Formula	Case	Functional	Remark	Fermi-referenced Ru 3d5/2 XPS binding energy calibrated to a single measured peak [eV]	Ruthenium 3d5/2 core-electron binding energy shift (ΔCEBE) from the same level in the substrate [eV]	Ru 3d5/2 initial-state shift vs. the substrate line [eV]	Final-state contribution to the Ru 3d5/2 core-level shift relative to the substrate peak [eV]
Ru(0001), with a quarter layer of O in hcp hollows (2×2)	surface Ru atom (bonded to O and 9 Ru, and to P of the adsorbate; 1.0 Å below the adsorbate-free surface's top heavy atom; one of 2 alike) beside reacted PH3 (split into PH2 (on Ru) and H (on Ru)), coverage 0.99 per nm²	r2SCAN ΔSCF on r2SCAN+rVV10 geometries	its lab check passed, but had no case like this; other products may be lower	280.06	0.06	0.07	-0.01